Computed values

HSE06 gives the As_Mg defect in B1 MgO (uncharged, spin magnetic moment 1 μB) a distance from As to O (the 4 nearest O) of 2.16 Å, a stretching force constant between As and O (the 4 nearest O) of 1.0 eV/Å², a distance from As to O (the 5th to 6th nearest O) of 2.35 Å and a stretching force constant between As and O (the 5th to 6th nearest O) of 3.7 eV/Å².